First-principles data

Formula, Space group, Case, Method, Result
Sc2AlP3, P-6m2, at 10 GPa, DFT-r2SCAN, density of states within about 0.2 eV of the Fermi level 0.161 states/eV per atom
TiWAl6, C2/m, -, DFT-PBE, density of states within about 0.2 eV of the Fermi level 0.243 states/eV per atom
cubic NbC, -, -, SCAN, density of states within about 0.2 eV of the Fermi level 0.358 states/eV per atom; mean Fermi velocity 8.339 10⁵ m/s
Zr3P2S3, P-62m, -1% uniaxial strain along [0001], DFT-PBEsol, "density of states within about 0.2 eV of the Fermi level 0.194 states/eV per atom; energy relative to the unstrained cell 0.954 meV/atom; uniaxial stress, positive in tension -1.375 GPa"
WMoO5, No. 38, biaxially strained by +3.6% in the (001) plane, DFT-r2SCAN, "density of states within about 0.2 eV of the Fermi level 0.446 states/eV per atom; mean in-plane stress, positive in tension 16.44 GPa"
Ti2IrPtSi4, No. 6, -, DFT-PBE, density of states within about 0.2 eV of the Fermi level 0.447 states/eV per atom
Ta2CrAg2, No. 69, at p = 7.5 GPa, DFT-PBEsol, density of states within about 0.2 eV of the Fermi level 0.825 states/eV per atom; spin polarisation near the Fermi level 16.34 %; largest spin moment on one atom 3.106 μB
MoSnS4, No. 65, using the VSnS4 cell parameters, DFT-PBE, density of states within about 0.2 eV of the Fermi level 0.517 states/eV per atom; spin polarisation near the Fermi level 14.78 %; largest spin moment on one atom 0.728 μB
HfNb2N3, No. 164, -, LAK, density of states within about 0.2 eV of the Fermi level 0.410 states/eV per atom
Cr3Si, No. 223, at p = 4 GPa, DFT-PBE, density of states within about 0.2 eV of the Fermi level 0.696 states/eV per atom
EuGe2-type CaSi2, -, -, DFT-r2SCAN, density of states within about 0.2 eV of the Fermi level 0.152 states/eV per atom; mean Fermi velocity 6.493 10⁵ m/s
BiVS4, P2/m, +3% biaxial strain in the (100) plane, DFT (LDA), density of states within about 0.2 eV of the Fermi level 0.410 states/eV per atom; largest spin moment on one atom 0.122 μB
Ni2B, No. 140, using the Fe2B cell parameters, DFT-PBE, density of states within about 0.2 eV of the Fermi level 0.634 states/eV per atom
L12 YTl3, -, -, DFT-PBEsol, "density of states within about 0.2 eV of the Fermi level 0.464 states/eV per atom; Drude plasma energy (mean over directions) 6.404 eV; resistivity times mean free path, ρλ (mean over directions) 11.59 10⁻¹⁶ Ω m²"
MoAs, No. 194, -, PBEsol+SOC, density of states within about 0.2 eV of the Fermi level 0.495 states/eV per atom; mean Fermi velocity 5.321 10⁵ m/s
AlC, No. 194, -, DFT-PBEsol, density of states within about 0.2 eV of the Fermi level 0.485 states/eV per atom; mean Fermi velocity 4.867 10⁵ m/s